We ran RPBE on a gold adatom on rhodium (100) (remark: the same calculation in r2SCAN+rVV10 missed its lab check on metal adatoms) and found that its E_ads (vs. isolated atom, negative = bound) is -2.812 eV.
We ran DFT (r2SCAN) on Ga and Lu co-doped wurtzite AlN (12.5% and 12.5% of cation sites, respectively) (zero stress, single Al36Ga6Lu6N48 SQS, homogeneous polarization switching via the nonpolar h-BN-like phase) (remark: not checked against measurements) and found that its ferroelectric switching barrier is 239.9 meV per formula unit, its E_reversed − E_initial (dopants fixed in place) is -1.3 meV per formula unit and its half the switched polarization along c is 126.3 μC cm⁻².
We ran HSE06 (relaxed in HSE06) on interstitial O in amorphous In-Zn-O with an In/Zn atomic ratio of 1/1 (remark: a learned potential made the glass; not checked against measurements; it may sooner change its charge at most sites; a lower hop is often missed) and found that its standard deviation over sites of the lowest single-hop barrier (charge 0, the O-O bond passes to another pair of O) is 0.13 eV.
We ran rev-vdW-DF2 on Ni(iPr-dad)2 adsorbed on Ni/Si-terminated NiSi(111) precovered with 3.9 I per nm² (1.54 nm² cell, iPr-dad: 1,4-diisopropyl-1,4-diazabutadiene) and found that its net QTAIM charge on the adsorbate is 0.33 e, its change in surface work function after adsorption is -1.13 eV and its highest harmonic wavenumber of the adsorbate is 3098 cm^-1.
We ran r2SCAN ΔSCF on r2SCAN+rVV10 geometries on a surface Hf atom (bonded to 6 O, and to O of the adsorbate; 1.9 Å below the adsorbate-free surface's top heavy atom) beside the adsorbed product of the step O-W(NtBu)2(NMe2)* + H2O → O-W(NtBu)2(OH)* + HNMe2 (earlier: W(NtBu)2(NMe2)2 binds at O-H and loses NMe2 as HNMe2) on hydroxylated monoclinic HfO2(-111), with 2.3 terminal OH and 2.3 bridging OH per nm² (coverage 0.76 per nm²) (remark: its lab check passed, but had no case like this; the product may have lower forms; less sure for a transition metal in a compound) and found that its ΔBE(Hf 4f7/2) vs. the substrate peak is -0.05 eV, its initial-state component of the Hf 4f7/2 binding energy shift with respect to the substrate line is -0.11 eV and its final-state term of ΔE_B(Hf 4f7/2) relative to the substrate peak is 0.06 eV.
We ran CCSD(T)//ωB97X-D3(BJ) on the gas-phase dissociative ionization e⁻ + Si(SiMe3)Cl3 → Si(SiMe3)Cl2⁺ + Cl + 2 e⁻ (remark: not checked against measurements) and found that its 0 K thermochemical limit for the reaction is 11.38 eV.
When the reaction MoO2(acac)2* → MoO(acac)2* + O* on Mo(110) precovered with 4.6 O per nm² (1.75 nm² cell, acac: acetylacetonate) is calculated with harmonic transition-state theory on optB88-vdW//rev-vdW-DF2 (remark: the same calculation in rev-vdW-DF2 missed its lab check on clean surfaces' barriers; the barrier may be too high, as the path starts above the reactants' lowest state; the saddle has no imaginary mode on a rigid slab; may be too fast, as any rise to the separated fragments isn't counted), the log₁₀ of the forward rate constant k_f (s⁻¹) at 200 °C is 7.7, the log₁₀ of the forward rate constant k_f (s⁻¹) at 300 °C is 8.7, the log₁₀ of the forward rate constant k_f (s⁻¹) at 400 °C is 9.4 and the common logarithm of the reaction probability per surface collision from the gas phase at 300 °C, layer blocking not included is 0.0.
When an O atom (bonded to 2 Ga and 2 Zn at 1.84 to 2.11 Å) in amorphous Ga-Zn oxide (Ga:Zn = 1:2) (defect-free, quenched sample 5) is calculated with HSE06 on r2SCAN geometries (remark: such values missed their lab check; a learned potential made the glass), the ¹⁷O QCC (C_Q) is 2.12 MHz.
When the transition state of the gas-phase reaction Ru(dmpd)2 + Si(NH2)4 → Ru(dmpd)(NH2) + Si(NH2)3(CH(C(CH2)(CH3))2) (singlet path; second reactant: a molecular model of an amino group; surface modeled: silicon nitride; dmpd: 2,4-dimethylpentadienyl) is calculated with ωB97X-D3(BJ) (remark: another of the model's groups binds in the highest saddle, which may lie too low), the imaginary frequency magnitude is 212 cm^-1, the d(Ru–Si) of the additional bond between the reactants is 2.75 Å, the Ru–Si Mayer BO (additional inter-reactant bond) is 0.14, the d(Ru–N) of the additional bond between the reactants is 2.17 Å, the Ru–N Mayer BO (additional inter-reactant bond) is 0.40 and the total Hirshfeld charge of the reactant 1 fragment is -0.11 e.
When HCO* → CH* + O* on Hf/N-terminated HfN(100) is calculated with r2SCAN+rVV10//rev-vdW-DF2 (remark: not checked against measurements), the ΔE_r (each adsorbed species calculated separately) is -0.22 eV.
When the reaction in which HF2⁻, accompanied by NH4⁺, splits the Si–N bond of the silicon nitride model fragment SiH(OH)2-NHSiH3 in an aqueous medium (3 extra explicit H2O, [preassociated etchant] = 1 M, associative mechanism) is calculated with ωB97M-V/C-PCM//B3LYP-D4 (remark: this method missed its lab check; the change with temperature is unreliable; ωB97M-V's Si-N barriers are far below those from measured etch rates), the log10 of the pseudo-first-order Eyring rate constant per bond in s⁻¹ at 80 °C and 1 mol/L preassociated etchant is 2.6.
When gaseous CClBr2I (name: dibromochloroiodomethane) is calculated with G0W0@ωB97X-D3(BJ)//ωB97X-D3(BJ), the negative of the energy of occupied level 1 relative to vacuum, counted from the highest, degenerate levels grouped is 10.0 eV, the negative of the energy of occupied level 2 relative to vacuum, counted from the highest, degenerate levels grouped is 10.7 eV, the negative of the energy of occupied level 3 relative to vacuum, counted from the highest, degenerate levels grouped is 11.0 eV, the negative of the energy of occupied level 4 relative to vacuum, counted from the highest, degenerate levels grouped is 11.3 eV, the negative of the energy of occupied level 5 relative to vacuum, counted from the highest, degenerate levels grouped is 12.4 eV and the negative of the energy of occupied level 6 relative to vacuum, counted from the highest, degenerate levels grouped is 15.1 eV.
When Zr_Si in dipalladium silicide (P-62m) (lowest-energy inequivalent site) is calculated with PBEsol on r2SCAN geometries (remark: not checked against measurements), the dissolution energy of Zr with elemental bulk Zr and Si as reference states is 0.84 eV.
We ran LAK on r2SCAN geometries on an O atom (bonded to 2 In and 2 Zn; 3.01 Å from the defect) at an O vacancy (charge +2; the missing O was bonded to 1 In and 3 Zn; nearest metals Zn at 2.2 Å, In at 2.2 Å, Zn at 2.3 Å, Zn at 2.3 Å and In at 2.8 Å) in amorphous In-Ga-Zn oxide (In:Ga:Zn = 5:1:3) (remark: such values missed their lab check; a learned potential made the glass) and found that its ¹⁷O QCC (C_Q) is -1.91 MHz.
We ran r2SCAN+rVV10 on an O atom (in C4H11HfO2; bonded to C and Hf; one of 2 alike) of the adsorbed product of the step O-Hf(OEt)3* → O-HfH(OEt)2* + MeCH=O (earlier: Hf(OEt)4 monomer binds at O-H and loses OEt as EtOH) on α-cristobalite SiO2(101) with 4.9 Q³ silanols/nm² (surface coverage 0.61 nm⁻²) (remark: the product may have lower forms) and found that its r(O-C) is 1.40 Å, its r(O-Hf) is 1.89 Å and its Δz above the uppermost heavy atom of the adsorbate-free surface is 2.6 Å.
We ran r2SCAN on r2SCAN+rVV10 geometries on a surface N atom (bonded to 5 Ti, and to W of the adsorbate; level with the adsorbate-free surface's top heavy atom) beside reacted WCl6 (split into Cl4W (on N and Ti) and 2 × Cl (on Ti)) on pristine TiN(100) (surface coverage 0.86 nm⁻²) (remark: other products may be lower) and found that its Bader charge on N in the ground state is -1.72 e and its Bader charge of N with the core hole (hole charge included) is -1.46 e.
When a surface Cl atom (bonded to Al of the adsorbate; 2.4 Å above the adsorbate-free surface's top heavy atom) beside reacted AlMe2(OiPr) (split into C4H10AlClO (with Cl from the slab, with no bond to the surface) and CH3 (on Ge)) on (100)-oriented Si0.5Ge0.5 in the 2×1 dimer reconstruction with one chemisorbed Cl at every dimer atom (surface coverage 0.82 nm⁻²) is calculated with r2SCAN ΔSCF on r2SCAN+rVV10 geometries (remark: its lab check passed, but had no case like this; one random arrangement of the alloy; other products may be lower), the Cl 2p3/2 BE (vs. E_vac of the adsorbate-free surface, one-point calibration to experiment) is 204.45 eV.
We ran DFT (r2SCAN) on an O atom (bonded to 3 Ga at 1.87 to 2.02 Å) in amorphous In-Ga oxide (In:Ga = 1:2) (defect-free, quenched sample 6) (remark: such values missed their lab check; a learned potential made the glass) and found that its ¹⁷O QCC (C_Q) is 5.34 MHz and its asymmetry parameter of the nuclear quadrupole interaction is 0.44.
When Cp(ads) → cyclo[CCHCHCHCH](ads) + H(ads) on RuAl(110) (Al/Ru termination) is calculated with harmonic transition-state theory on rev-vdW-DF2 (remark: this method missed its lab check on barriers), the log₁₀ of the forward rate constant k_f (s⁻¹) at 200 °C is 8.0, the log₁₀ of the forward rate constant k_f (s⁻¹) at 300 °C is 8.9, the log₁₀ of the forward rate constant k_f (s⁻¹) at 400 °C is 9.5 and the 300 °C reverse rate constant per site at unit coverages, log10(k/s⁻¹) is 8.4.
We ran ωB97M-V/SMD//B3LYP-D4 on the intermediate in the aqueous cleavage of the Si-H bond of Si(OH)-H on an edge of a ten-atom cage cut from silicon and capped with H, as on a (100) face (a cluster model of silicon) by OH⁻ with N(CH3)4⁺ (3 further explicit waters, etchant at 1 mol/L, its parts already together, associative path; at this point: adduct) and found that its Wiberg bond order between the central Si and the leaving H is 0.84, its central Si atomic charge (IAO) is 0.96 e and its leaving-hydrogen IAO charge is -0.20 e.
We ran transition-state theory on RPBE with r2SCAN+rVV10's prefactor on a single Ag adatom on Au(111) under 1.5% of biaxial compression (remark: not checked against measurements; only a scale, as the barrier is under 3 kT) and found that its k_hop per path along the easiest direction (T = 25 °C) is 1.2e+11 s⁻¹, its k_hop per path along the easiest direction (T = 100 °C) is 2e+11 s⁻¹, its k_hop per path along the easiest direction (T = 250 °C) is 3.6e+11 s⁻¹ and its k_hop per path along the easiest direction (T = 400 °C) is 4.9e+11 s⁻¹.
We ran DD-r2SCAN on Co on Ti's site in rutile TiO2 (P42/mnm) (net spin 4 μB at charge -1 and 3 μB at charge -2) (remark: the spin is unsure; depends on the cell's size) and found that its configuration coordinate displacement ΔQ for the -1/-2 transition is 1.65 amu^½ Å and its maximum displacement of any atom between the q = -1 and q = -2 geometries is 0.08 Å.
We ran DFT (r2SCAN) on an In dangling bond (backed by two P and one O) near the interface of Al2O3 on In-terminated InP(001) (0.5 Å into the InP from interface 1, the upper cation-terminated (001) face of InP against Al2O3, total charge 0, reaction: In-H → bare In + H in a nearby bond) (remark: one path at one site in one model; the bonds that change differ from those named; only H's modes are counted; not checked against measurements) and found that its zero-point energy contribution to the forward reaction barrier for hydrogen (¹H) is -0.046 eV, its forward-barrier shift from zero-point motion with deuterium is -0.032 eV, its ΔZPE of the reverse barrier with hydrogen is -0.078 eV, its ZPVE correction to the reverse reaction barrier with D is -0.055 eV, its ZPE correction to ΔE_rxn with ordinary hydrogen (protium) is 0.032 eV and its zero-point vibrational energy (ZPVE) correction to the energy of reaction, deuterium case is 0.023 eV.
We ran rev-vdW-DF2 on CH3O adsorbed on the (111) face of iridium with an existing adlayer of 1.9 EtCp/nm² (cell cross-section 1.61 nm^2) and found that its net QTAIM charge on the adsorbate is -0.48 e, its change in surface work function after adsorption is 0.08 eV and its highest harmonic wavenumber of the adsorbate is 2904 cm^-1.